{"formula": "the gas-phase dissociation Ru(CO)2(N2)⁻ → Ru(CO)(N2)⁻ + CO", "xc": "ωB97M-V//ωB97X-D3(BJ)", "remark": "not checked against measurements", "dissociation energy at 0 K [eV]": 1.75}
{"formula": "SiGe (F-43m) with N on 6.25% of the Ge sites (1.5×10²¹ cm⁻³)", "case": "ordered alloy, periodic array of neutral dopants, at the undoped r2SCAN lattice, site symmetry 3m, no spin-orbit coupling", "xc": "LAK on r²SCAN geometries", "remark": "not checked against measurements; another form is close in energy, and other methods may prefer it", "shift of the valence band edge on doping (aligned at the host's cores) [eV]": -0.081, "spectral weight kept by the valence band edge [%]": 80, "share of the valence band edge on N [%]": 2.9, "spin splitting of the valence band edge (minority minus majority) [eV]": -0.033, "shift of the conduction band edge on doping (aligned at the host's cores) [eV]": -0.088, "spectral weight kept by the conduction band edge [%]": 51}
{"formula": "aniline adsorbed on chlorinated monoclinic HfO2(-111), with 2.3 terminal Cl and 6.9 bridging Cl per nm²", "case": "coverage 0.76 per nm², intact", "xc": "RPA@PBEsol//r²SCAN+rVV10", "remark": "not checked against measurements", "adsorption energy (negative if bound) [eV]": -0.56}
{"formula": "amorphous SiO2 slab bearing 1.4 free OH groups per square nanometer", "case": "one impact of a neutral 50 eV Ar atom, incident at 30° from the normal, on a line that passes 1.84 Å from O 1.0 Å below the top and 1.53 Å from O 2.8 Å below the top, slab at 0 K, depths below the host's highest atom, negative above it", "xc": "r²SCAN molecular dynamics", "remark": "one trajectory, not a mean; a learned potential made the glass", "kinetic energy of the projectile (at 130.6 fs) [eV]": 9.53}
{"formula": "cleavage of iodine from surface-bound SiF3I, with SiF3 and I both staying adsorbed, on tetragonal MoSi2(112) terminated by silicon", "xc": "r²SCAN+rVV10//rev-vdW-DF2", "remark": "the same calculation in rev-vdW-DF2 missed its lab check", "activation barrier from the adsorbed reactant [eV]": 0.39, "energy of the transition state relative to the gas-phase reactant [eV]": -0.01}
{"formula": "reaction Mo(N(CH3)2)* → Mo* + N(CH3)2* on Mo(110) precovered with 10.7 O per nm²", "case": "1.12 nm² surface supercell", "xc": "rev-vdW-DF2", "remark": "the layer has a lower arrangement that the search missed; the barrier may be too high, as the path starts above the reactants' lowest state; the layer rearranges into a higher form than its reference, and a lower one may exist", "Mo-N distance in the transition state (breaking bond) [Å]": 2.53, "magnitude of the transition state's imaginary frequency (rigid slab) [cm-1]": 132, "net Bader charge on the adsorbate in the transition state [e]": 0.19, "zero-point correction to the forward barrier [eV]": -0.01}
{"formula": "amorphous InGaZnO_x (In/Ga/Zn molar ratio 3/1/1)", "case": "In atom (bonded to 5 O at 2.02 to 2.48 Å), no defects, quench #4", "xc": "r²SCAN with semicore states", "remark": "such values missed their lab check, which had only other elements; a learned potential made the glass", "quadrupole coupling C_Q of ¹¹⁵In [MHz]": -283}
{"formula": "thermal ALD of iridium films on the Ir(111) substrate from the amidinate [Ir(Me-amd)(CO)2] with consecutive O2 and CH3OH steps", "case": "doses: 10 Pa for 2 s then 100 Pa for 10 s then 100 Pa for 10 s, with 5 s purges, Me-amd: N,N'-dimethylacetamidinate", "xc": "a mean-field microkinetic model on rev-vdW-DF2 (worse than guessing on published processes)", "remark": "this model missed its lab check; the model has no sink for the precursor's carbon, so any that stays limits growth; no growth of Ir, with solid C favoured; that may be false, as this functional puts deposition too far uphill; not yet steady", "net Ir growth per cycle (100 °C) [atoms/nm²]": 0.10}
{"formula": "electron-impact cracking of TaO(OH)3 gas to TaO(OH)2⁺ + OH + 2e⁻", "xc": "B2GP-PLYP-D3(BJ)//ωB97X-D3(BJ)", "remark": "not checked against measurements", "thermochemical threshold energy at 0 K [eV]": 13.22}
{"formula": "gaseous cyclo[C(O)CH2CHCHCHCHCHCH]", "case": "10 Pa in 100 Pa of N2", "xc": "unimolecular rate theory on PBE0-D3(BJ)", "remark": "the same calculation in ωB97M-V missed its lab check on main-group rates; faster routes may be missing; a species has a lower, rearranged form", "log10 of an upper bound on the total one-step unimolecular decomposition rate in s⁻¹ (100 °C)": -31.4, "log10 of an upper bound on the total one-step unimolecular decomposition rate in s⁻¹ (200 °C)": -21.3, "log10 of an upper bound on the total one-step unimolecular decomposition rate in s⁻¹ (300 °C)": -14.7, "log10 of an upper bound on the total one-step unimolecular decomposition rate in s⁻¹ (400 °C)": -10.0, "temperature at which an upper bound on the total one-step unimolecular decomposition rate reaches 0.01 s⁻¹ [°C]": 690}
{"formula": "gaseous CoH2Cl⁻", "case": "quartet, anion of: chlorodihydridocobalt", "xc": "ωB97M-V//ωB97X-D3(BJ)", "electronic energy of the doublet relative to the quartet [eV]": 0.42}
{"formula": "solid Ga(C5H11N)Cl3 (C5H11N has SMILES C1CCNCC1)", "case": "molecular crystal, space group P-1, 2 formula units per primitive cell", "xc": "rev-vdW-DF2", "remark": "this method missed its lab check on differences between like compounds", "change in zero-point energy on sublimation [kJ/mol]": -1.7}